{"compound": "gaseous TiHF3⁺", "system": "doublet, rearranged, cation of: trifluorohydridotitanium", "method": "ωB97X-D3(BJ)", "E_ZPE [eV]": 0.421, "harmonic frequency of the softest vibrational mode [cm^-1]": 66, "highest harmonic vibrational frequency [cm^-1]": 3870}
{"compound": "gaseous BCl(OH2)", "system": "name: aquachloroboron", "method": "ωB97X-D3(BJ)", "E_ZPE [eV]": 0.689, "harmonic frequency of the softest vibrational mode [cm^-1]": 52, "highest harmonic vibrational frequency [cm^-1]": 3919}
{"compound": "gaseous SiH2=NH", "system": "name: silanimine", "method": "ωB97X-D3(BJ)", "E_ZPE [eV]": 0.811, "harmonic frequency of the softest vibrational mode [cm^-1]": 571, "highest harmonic vibrational frequency [cm^-1]": 3640}
{"compound": "gaseous SiH(OMe)2⁻", "system": "singlet, anion of: hydridodimethoxosilicon", "method": "ωB97X-D3(BJ)", "E_ZPE [eV]": 2.483}
{"compound": "gaseous GaHBr2", "system": "name: dibromohydridogallium", "method": "ωB97X-D3(BJ)", "E_ZPE [eV]": 0.240}
{"compound": "gaseous SiMe(NH2)⁺", "system": "doublet, cation of: amido(methyl)silicon", "method": "ωB97X-D3(BJ)", "E_ZPE [eV]": 1.710, "harmonic frequency of the softest vibrational mode [cm^-1]": 38, "highest harmonic vibrational frequency [cm^-1]": 3637}
{"compound": "gaseous RuBr(CO)4⁻", "system": "singlet, anion of: bromotetracarbonylruthenium", "method": "ωB97X-D3(BJ)", "E_ZPE [eV]": 0.912}
{"compound": "gaseous PH2(SMe)⁻", "system": "doublet, anion of: (methanethiolato)phosphine", "method": "ωB97X-D3(BJ)", "remark": "the ion is at best metastable", "E_ZPE [eV]": 1.454, "harmonic frequency of the softest vibrational mode [cm^-1]": 56, "highest harmonic vibrational frequency [cm^-1]": 3091}
{"compound": "gaseous CH", "system": "name: methylidyne", "method": "ωB97X-D3(BJ)", "E_ZPE [eV]": 0.178, "vibrational frequency (harmonic) [cm^-1]": 2874}
{"compound": "gaseous ReF5⁻", "system": "quartet, anion of: rhenium pentafluoride", "method": "ωB97X-D3(BJ)", "E_ZPE [eV]": 0.266, "harmonic frequency of the softest vibrational mode [cm^-1]": 74, "highest harmonic vibrational frequency [cm^-1]": 651}
{"compound": "gaseous TaF5(CO)⁺", "system": "doublet, rearranged, cation of: carbonylpentafluorotantalum", "method": "ωB97X-D3(BJ)", "E_ZPE [eV]": 0.542, "harmonic frequency of the softest vibrational mode [cm^-1]": 56, "highest harmonic vibrational frequency [cm^-1]": 1827}
{"compound": "gaseous HCl", "system": "name: hydrogen chloride", "method": "ωB97X-D3(BJ)", "E_ZPE [eV]": 0.188, "vibrational frequency (harmonic) [cm^-1]": 3029}
{"compound": "gaseous Ru(CO)5", "system": "name: pentacarbonylruthenium", "method": "ωB97X-D3(BJ)", "E_ZPE [eV]": 1.132}
{"compound": "gaseous SiH2(OEt)2", "system": "name: diethoxysilane", "method": "ωB97X-D3(BJ)", "E_ZPE [eV]": 4.380}
{"compound": "gaseous Ge(OMe)2⁺", "system": "doublet, rearranged, cation of: dimethoxogermanium", "method": "ωB97X-D3(BJ)", "E_ZPE [eV]": 2.230}
{"compound": "gaseous CI4⁻", "system": "doublet, anion of: tetraiodomethane", "method": "ωB97X-D3(BJ)", "E_ZPE [eV]": 0.118, "harmonic frequency of the softest vibrational mode [cm^-1]": 62, "highest harmonic vibrational frequency [cm^-1]": 474}
{"compound": "gaseous Mg(OEt)2⁻", "system": "doublet, anion of: diethoxomagnesium", "method": "ωB97X-D3(BJ)", "E_ZPE [eV]": 3.761}
{"compound": "gaseous Si(OH)(OMe)3⁺", "system": "doublet, cation of: hydroxytrimethoxysilane", "method": "ωB97X-D3(BJ)", "E_ZPE [eV]": 3.828}
{"compound": "gaseous AsOI2⁻", "system": "singlet, anion of: diiodooxoarsenic", "method": "ωB97X-D3(BJ)", "E_ZPE [eV]": 0.113}
{"compound": "gaseous ZrCl3(NSi2H6)⁻", "system": "doublet, anion of: trichloro(disilylamido)zirconium", "method": "ωB97X-D3(BJ)", "E_ZPE [eV]": 1.628}
{"compound": "gaseous Ti(C5Me5)⁺", "system": "triplet, cation of: (pentamethylcyclopentadienyl)titanium", "method": "ωB97X-D3(BJ)", "E_ZPE [eV]": 6.071}
{"compound": "gaseous Mn(OAc)⁺", "system": "sextet, cation of: (acetato)manganese", "method": "ωB97X-D3(BJ)", "E_ZPE [eV]": 1.402, "harmonic frequency of the softest vibrational mode [cm^-1]": 55, "highest harmonic vibrational frequency [cm^-1]": 3211}
{"compound": "gaseous YI3⁺", "system": "doublet, cation of: yttrium triiodide", "method": "ωB97X-D3(BJ)", "E_ZPE [eV]": 0.053}
{"compound": "gaseous CoCl2(NCMe)⁺", "system": "quintet, cation of: (acetonitrile)dichlorocobalt", "method": "ωB97X-D3(BJ)", "E_ZPE [eV]": 1.361}